First-principles data

nitrogen oxide trifluoride (R3m) by BSE on r2SCAN -> oxygen K-edge XANES linear dichroic signal 6.81 Mb, BSE core-exciton binding energy of the first O K-edge peak 5.2 eV
Cs₂Hf(O₂)F₄ (C2) by BSE on r2SCAN -> oxygen K-edge XANES linear dichroic signal 17.24 Mb, BSE core-exciton binding energy of the first O K-edge peak 6.0 eV
BiNOF6 (R3) by BSE on r2SCAN -> oxygen K-edge XANES linear dichroic signal 15.78 Mb, BSE core-exciton binding energy of the first O K-edge peak 8.2 eV
dry ice (carbon dioxide) by BSE on r2SCAN -> oxygen K-edge XANES linear dichroic signal 0.00 Mb, BSE core-exciton binding energy of the first O K-edge peak 6.0 eV
KPOF₅ (P1̄) by BSE on r2SCAN -> oxygen K-edge XANES linear dichroic signal 16.99 Mb, BSE core-exciton binding energy of the first O K-edge peak 7.4 eV
CaCuOI2 (P-3m1) by BSE on r2SCAN -> oxygen K-edge XANES linear dichroic signal 15.99 Mb, BSE core-exciton binding energy of the first O K-edge peak 4.0 eV
bismuth oxytelluride (I4/mmm) by BSE on r2SCAN -> oxygen K-edge XANES linear dichroic signal 0.28 Mb, BSE core-exciton binding energy of the first O K-edge peak -1.6 eV
ScRuNOF₆ (Cm) by BSE on r2SCAN -> oxygen K-edge XANES linear dichroic signal 10.07 Mb, BSE core-exciton binding energy of the first O K-edge peak 5.1 eV